Calculated properties

Compound; Case; Method; Remark; Lowest-formation-energy charge state with the Fermi level at the valence band edge of amorphous InGaZn4O7 [e]; q at EF = E_CBM of amorphous InGaZn4O7 [e]
interstitial O near the interface of amorphous Al2O3 on amorphous InGaZn4O7; 6.7 Å into the amorphous InGaZn4O7 from interface 1, bonded to 2 O at charge +2, bonded to 1 Ga + 1 In + 2 Zn at charge -2; TASK; "one site in one model; shallow levels aren't counted"; 1; -2